Simulation summary

crystal; space group; case; method; remark; E_f [eV]
MgCd2S3; Cm; neutral S vacancy (site 2 of 6), 36-atom cell, from the pure elements; AM05; doubtful: it includes the strain energy of another functional's geometry; 2.7
Al6As5Sb; C222; neutral Al interstitial, 24-atom cell, from the pure elements; MACE-MPA-0+D3(BJ) (machine-learned potential); -; 1.7
Hg3Zn3Se4Te2; Cm; neutral Zn_i, relative to the pure elements, supercell of 36 atoms; HSE06 hybrid DFT; -; 0.7
ScRuGa5; P4/mmm; neutral Ga_Sc, relative to the pure elements, supercell of 28 atoms; r2SCAN meta-GGA; -; 3.9
Al7P4As2Sb; R3m; neutral Va_P (site 3 of 4), relative to the pure elements, supercell of 56 atoms; AM05; doubtful: it includes the strain energy of another functional's geometry; 3.6
KCu2TaSe4; Pm; neutral Ar_i, relative to the pure elements, supercell of 32 atoms; HSE06 hybrid DFT; doubtful: it includes the strain energy of another functional's geometry; 1.2
Hf3Ta2Ga3; P-31m; neutral Va_Hf, relative to the pure elements, supercell of 48 atoms; PET-OMat-S (machine-learned potential); -; 3.4
Ga5Al2As3Sb4; Imm2; neutral Al_As (next to 1 Al and 3 Ga), relative to the pure elements, supercell of 28 atoms; DFT (PBEsol); doubtful; 2.2
La4SbTe7; P-4m2; neutral Va_Te (site 5 of 5), relative to the pure elements, supercell of 24 atoms; WC; doubtful: it includes the strain energy of another functional's geometry; 3.6
WCrB; Pnma; neutral Cr_W, relative to the pure elements, supercell of 24 atoms; HSE06 hybrid DFT; doubtful: it includes the strain energy of another functional's geometry; 1.6
ZrRh5P; P4/mmm; neutral H_i, relative to the pure elements, supercell of 28 atoms; HSE06 hybrid DFT; doubtful: it includes the strain energy of another functional's geometry; -0.3
SrPt5Sb; P-1; neutral Va_Sr (18-fold site), relative to the pure elements, supercell of 42 atoms; DFT-LDA; doubtful: it includes the strain energy of another functional's geometry; 5.8
Zr4N3; I4/mmm; neutral N interstitial, 35-atom cell, N-rich; DFT-LDA; doubtful: it includes the strain energy of another functional's geometry; -4.7
CdHg2SeTe2; Imm2; neutral Va_Te (next to 2 Cd and 2 Hg), relative to the pure elements, supercell of 30 atoms; AM05; doubtful: it includes the strain energy of another functional's geometry; 1.9
AgHgF6; P-1; neutral Va_Hg, relative to the pure elements, supercell of 32 atoms; HSE06 hybrid DFT; doubtful: it includes the strain energy of another functional's geometry; 5.4
Bi2Sb4Se4Te5; P1; neutral Te vacancy (site 2 of 5), 30-atom cell, from the pure elements; rVV10; -; 1.7
IrBiSb; P-1; neutral Bi_Sb, relative to the pure elements, supercell of 36 atoms; HSE06 hybrid DFT; -; 0.7
SnSi5C6; Pmm2; neutral O_i, relative to the pure elements, supercell of 48 atoms; r2SCAN meta-GGA; -; 0.1
InAl5P3Sb3; P3m1; neutral P_Al (site 4 of 5), relative to the pure elements, supercell of 48 atoms; SCAN; doubtful: it includes the strain energy of another functional's geometry; 2.1
HfNb3C2N2; Cm; neutral C_N (next to 2 Hf and 4 Nb), relative to the pure elements, supercell of 32 atoms; WC; doubtful: it includes the strain energy of another functional's geometry; 2.1
InGaN2; Amm2; neutral Va_N (site 3 of 5), relative to the pure elements, supercell of 32 atoms; r2SCAN+D4; -; 2.0
LaZrNi8B2; P6/mmm; neutral Zr-on-Ni antisite (6-fold site), 36-atom cell, from the pure elements; DFT (PBEsol); -; 0.3
Sc3AgAl3Ge2; P31m; neutral Sc-on-Al antisite, 27-atom cell, from the pure elements; SOGGA; -; 0.4
Ta5NbRh2; P-4m2; neutral Va_Rh, relative to the pure elements, supercell of 32 atoms; HSE06 hybrid DFT; doubtful: it includes the strain energy of another functional's geometry; 5.9